LaYbS3 (Cmcm) / TM / density of states within about 0.4 eV of the Fermi energy 0.005 states/eV per atom
ordered Mg0.5Cd0.25Hg0.25Se (P3m1), (11-20) surface plane, 4.3 Å thick / HSEsol / theoretical bandgap energy 3.09 eV